Simulation summary

Task: estimate the scalar-relativistic Hartree-Fock result for a neutral C atom interacting with a neutral S atom in vacuum (collision: head-on, energy: CM frame, electronic state: lowest found) (remark: not checked against measurements; the basis may hold a barely bound electron too tightly).
Answer: minimum approach distance at an energy of 3000 eV 0.1731 Å

Task: estimate the r2SCAN+rVV10 result for the reaction [C2H3O2]* + Ru(acac)3 → acac* + [C2H3O2]Ru(acac)2 (Ru(acac)3 = tris(acetylacetonato)ruthenium) at a full inhibitor layer of acetic acid (bound by AcOH + OH* → C2H3O2* + H2O; 3.4 per nm²) on amorphous SiO2 with 4.1×10¹⁴ OH/cm² (surface cell area 1.45 nm²) (remark: not checked against measurements; crowded by its periodic images; from a constrained structure, not a true saddle; one patch of a glass that a learned potential made; the slab has a lower form).
Answer: activation barrier from the adsorbed state 2.36 eV